Computed values

| crystal | method | remark | result |
|---|---|---|---|
| cubic GaN, doped with 10^16 cm⁻³ Mg, grown at 1000 °C with anion share 1 and 10^0 bar of hydrogen | VASP (PBEsol with hybrid band edges) | hydrogen from H2 or its compound with the anion, whichever gives it the lower chemical potential | acceptor ionization energy 0.127 eV |
| SnSe, doped with 10^19.9 cm⁻³ Na, grown at 500 °C with anion share 1 | HSE (33% exact exchange) | - | acceptor ionization energy 0.00300 eV |
| Si, doped with 10^20.3 cm⁻³ Ga, grown at 1200 °C | HSE (25% exact exchange in Si, 33% in Ge) | - | acceptor ionization energy 0.0513 eV |
| Cu2O with 10^20.5 lithium dopant atoms per cubic centimetre, synthesized at 1100 °C with the anion share set to 0.65 | Our DFT code (r2SCAN) | - | acceptor ionization energy 0.145 eV |
| 4H-SiC, doped with 10^20 cm⁻³ Al, grown at 2100 °C with anion share 1 and 10^−4 bar of hydrogen, annealed at 1600 °C | HSE06 with charged-cell correction | hydrogen from H2 or its compound with the anion, whichever gives it the lower chemical potential | acceptor ionization energy 0.213 eV |
| SnS–SnSe alloy (30% SnSe) doped with Na to 10^18.4 cm⁻³ and grown at 300 °C at anion share 1 | HSE (33% exact exchange) | - | acceptor ionization energy 0.00188 eV |
| AlSb with 10^19 zinc dopant atoms per cubic centimetre, synthesized at 700 °C with the anion share set to 0.6 | HSE (33% exact exchange) with Kumagai-Oba correction | - | acceptor ionization energy 0.0337 eV |
| MoSe2 with 10% WSe2, doped with 10^19.2 cm⁻³ Nb, grown at 1100 °C with anion share 0.75 | VASP (PBEsol with hybrid band edges) | - | acceptor ionization energy 0.146 eV; log₁₀ of the solubility C_sol in cm⁻³ 20.77; thermodynamic supersaturation -0.943 eV |
| Si with 25% Ge, doped with 10^19.5 cm⁻³ Ga, grown at 600 °C | HSE (25% exact exchange in Si, 33% in Ge) | - | acceptor ionization energy 0.0410 eV |
| GaSb with 40% AlSb, doped with 10^20.52 cm⁻³ Zn, grown at 700 °C with anion share 0.6 and 10^−3 bar of hydrogen, annealed at 350 °C | VASP (PBEsol with hybrid band edges) | - | acceptor ionization energy 0.0198 eV; log₁₀ of the solubility C_sol in cm⁻³ 20.14 |
| GaAs–GaP alloy (20% GaP) doped with Mg to 10^17.25 cm⁻³, grown at 800 °C, anion share 0.22 and a hydrogen partial pressure of 10^−1 bar, with a post-growth anneal at 550 °C | VASP (PBEsol with hybrid band edges) | - | acceptor ionization energy 0.0241 eV; thermodynamic supersaturation -0.439 eV |
| 4H polytype of SiC containing 10^20 Al dopant atoms/cm³ after growth at 2100 °C in a 10^−1 bar hydrogen ambient with anion share 1 | HSE06 with charged-cell correction | hydrogen from H2 or its compound with the anion, whichever gives it the lower chemical potential | acceptor ionization energy 0.213 eV |
| Ge, doped with 10^20.29 cm⁻³ Ga, grown at 850 °C with 10^−1.5 bar of hydrogen, annealed at 650 °C | HSE (25% exact exchange in Si, 33% in Ge) | - | acceptor ionization energy 0.00983 eV |
| GaSb with 10^18.1 silicon dopant atoms per cubic centimetre, synthesized at 520 °C with the anion share set to 0.5 | HSE (33% exact exchange) with PBEsol spin-orbit shift | - | acceptor ionization energy 0.0103 eV |
| magnesium-doped CuScO2 with a dopant concentration of 10^20.5 cm⁻³, annealed at 450 °C after growth at 450 °C, an anion share of 1, a copper share of 0.5 and a hydrogen partial pressure of 10^−0.5 bar | VASP (PBEsol with hybrid band edges) | hydrogen from H2 or its compound with the anion, whichever gives it the lower chemical potential | acceptor ionization energy 0.256 eV |
| aluminum-doped GeO2 containing 45 mol% SnO2, with a dopant concentration of 10^15.85 cm⁻³, after growth in 10^−4 bar of hydrogen at 1000 °C and anion share 0.3 | VASP (PBEsol with hybrid band edges) | hydrogen from H2 or its compound with the anion, whichever gives it the lower chemical potential | acceptor ionization energy 0.632 eV |